[HSE06 at r2SCAN's lattice] diamond cubic Si in Fd-3m, C on Si's site next to Ga on Si's site, charge -1, C3v symmetry, local vibrational mode: the highest of 2, 2-fold degenerate: harmonic frequency calculated in the 64-atom host supercell with one k-point = 657 cm⁻¹